First-principles data

Formula  Space group  Theory  Remark  Result
BeCdSe2  C2  DFT-r2SCAN  -  highest zone-centre vibration of the computed cell 487.5 cm⁻¹
ordered TlI0.5Cl0.5  Pm  r2SCAN+rVV10  -  highest zone-centre vibration of the computed cell 116.0 cm⁻¹; energy of mixing from TlI and TlCl in the Cmcm structure 44.60 meV/atom
ordered CsNaSe0.5Te0.5  P4mm  DFT-r2SCAN  -  highest zone-centre vibration of the computed cell 199.1 cm⁻¹
Mg2Au2Al  C2/m  DFT-PBEsol  doubtful: the k-mesh, or the interpolation on it, may be too coarse  highest zone-centre vibration of the computed cell 361.9 cm⁻¹
RbK2WS4  I-42m  PET-MAD-S 1.6 (machine-learned potential)  -  highest zone-centre vibration of the computed cell 420.7 cm⁻¹
Sr2TeS  P4/mmm  DFT-PBEsol  -  highest zone-centre vibration of the computed cell 170.8 cm⁻¹; energy of mixing from SrS and SrTe in the Fm-3m structure 101.1 meV/atom
Na2CdSnS4  I-4  DFT-r2SCAN  -  highest zone-centre vibration of the computed cell 349.1 cm⁻¹
Sr2TeBrCl  P3m1  rVV10  -  highest zone-centre vibration of the computed cell 173.2 cm⁻¹; energy of mixing from Sr2TeBr2 and Sr2TeCl2 in the P-3m1 structure 6.179 meV/atom
Ga2SbS  C2/m  PET-OMAD-S (machine-learned potential)  -  highest zone-centre vibration of the computed cell 182.7 cm⁻¹
BaZnCdO3  Imm2  r2SCAN+D3(BJ)-ATM  -  highest zone-centre vibration of the computed cell 557.6 cm⁻¹; energy of mixing from BaZn2O3 and BaCd2O3 in the Immm structure 25.44 meV/atom
LaAlS2  Pmn2_1  DFT-r2SCAN  -  highest zone-centre vibration of the computed cell 418.9 cm⁻¹
Al2ZrO5  Cmcm  r2SCAN+D3(BJ)  -  highest zone-centre vibration of the computed cell 865.5 cm⁻¹
MgZrN2  R-3m  DFT-PBEsol  -  highest zone-centre vibration of the computed cell 626.3 cm⁻¹
CaGaAlSe4  Cmcm  DFT-r2SCAN  -  highest zone-centre vibration of the computed cell 386.3 cm⁻¹
ordered BeZn2SeTe0.5S1.5  Cm  DFT-HSE06  -  highest zone-centre vibration of the computed cell 534.5 cm⁻¹; energy of mixing from BeZn2SeTe2 and BeZn2SeS2 in the P3m1 structure 0.768 meV/atom
Cd3SeS2  Cmc2_1  DFT-PBEsol  -  highest zone-centre vibration of the computed cell 286.9 cm⁻¹; energy of mixing from CdS and CdSe in the P63mc structure 1.933 meV/atom